Calculated properties

Calculations on the (11-20) surface of Hg3ZnTe4 in R3m (6.8 Å film) with PBEsol yield an ionization potential (IP) of 4.98 eV.
Calculations on a (100) slab of Tl2MgSiTe4 in I-42m (film 8.3 angstroms in thickness) with TM yield an ionization potential (IP) of 5.50 eV.
Calculations on a (010) slab of Ga2Si2O7 in P21/c (film 14.1 angstroms in thickness) with PBEsol yield an ionization potential (IP) of 7.81 eV.
Calculations on a (11-20) slab of HgAsP in R3m (film 7.0 angstroms in thickness) with v2-sregTM yield an ionization potential (IP) of 4.84 eV.
With WC, we obtain for the (101) surface of Lu2MoO6 in I-42m (15.4 Å film) an ionization potential (IP) of 6.40 eV.
With PBEsol, we obtain for the (110) surface of GaAlAsSb in Pmc21 (14.4 Å film) an ionization potential (IP) of 4.86 eV.
Calculations on the (001) surface of α-GaBr2 in Pnna (10.0 Å film) with HSE06 yield an ionization potential (IP) of 7.26 eV.
Calculations on I at the Cl position in a sheet of SbSeCl (sublattice concentration 1/12) with r²SCAN (remark: doubtful) yield an ionization potential (IP) of 5.97 eV.
With HSE06, we obtain for the (10-10) surface of SrTe in P63/mmc (11.9 Å film) an ionization potential (IP) of 5.63 eV.
Calculations on a nanosheet of ordered GaSe0.75S0.25 in Cm (2 layers thick) with PBEsol+D3 (remark: doubtful) yield an ionization potential (IP) of 5.66 eV.
Calculations on a (100) slab of Al4InAs3Sb2 in C2 (film 18.8 angstroms in thickness) with MVS yield an ionization potential (IP) of 5.49 eV.
Calculations on a (100) slab of ordered Hg0.6Zn0.4Te in C2 (film 15.0 angstroms in thickness) with HSE06 yield an ionization potential (IP) of 5.76 eV.
Calculations on a (110) film of PbO2 (about 9 Å thick, with Se for the outermost O) with HSE06 yield an ionization potential (IP) of 7.09 eV.
With HSE06, we obtain for the (100) surface of InAlPAs in Pmm2 (10.2 Å film) an ionization potential (IP) of 5.67 eV.
With rMS-RPBEl, we obtain for a (110) slab of Rb2Te5 in C2/m (film 20.2 angstroms in thickness) an ionization potential (IP) of 3.45 eV.
With r²SCAN+rVV10, we obtain for a (10-10) slab of CrLiRb2I6 in P-3m1 (film 13.6 angstroms in thickness) an ionization potential (IP) of 5.53 eV.
With SCAN+rVV10, we obtain for the (010) surface of Sc4N2Se3 in C2/m (7.3 Å film) an ionization potential (IP) of 5.06 eV.
Calculations on a (001) slab of AlSiP3 in Pnma (film 6.1 angstroms in thickness) with revTPSS yield an ionization potential (IP) of 5.20 eV.
Calculations on a (11-20) slab of RuRbF6 in R-3m (film 11.7 angstroms in thickness) with SOGGA yield an ionization potential (IP) of 7.38 eV.
Calculations on a (100) slab of Hg2CuBS4 in I-4 (film 5.4 angstroms in thickness) with r²SCAN+rVV10 yield an ionization potential (IP) of 5.67 eV.
Calculations on the (010) surface of Sr2InNbO6 in P21/c (5.8 Å film) with HSE06 yield an ionization potential (IP) of 5.87 eV.
Calculations on a (10-10) slab of BiNa2Cs in P-3m1 (film 9.7 angstroms in thickness) with r²SCAN+SOC yield an ionization potential (IP) of 1.81 eV.
Calculations on a sheet of NiC4N2H8O4 in C2/m (1 layer) with vdW-DF2 yield an ionization potential (IP) of 5.08 eV.
Calculations on a (110) slab of ZnAg2F5 in Cmcm (film 8.0 angstroms in thickness) with HSE06 yield an ionization potential (IP) of 7.49 eV.